Simulation summary

formula & symmetry & case & functional & remark & result \\
\hline
CaRuIrSi2 (100) & I-4m2, #119 & 4.1 Å thick & HSE06 & - & density of states within about 0.2 eV of the Fermi energy 0.523 states/eV per atom \\
CaTi2O4 & Cmcm, #63 & Li atom occupying a Ti lattice site, on 1 of 12 sublattice sites & PBEsol & - & substitutional energy 0.1 eV \\
ZrPtAl & P-62c, #190 & - & LDA & doubtful: the average over energy may be far from the value at the Fermi level itself, and can even change the other way & density of states within about 0.4 eV of the Fermi energy 0.478 states/eV per atom \\
La2MnZnN & P4/mmm, #123 & neutral La vacancy, vs. pure elements, 30 atoms/cell & PBEsol & - & defect formation energy 3.4 eV \\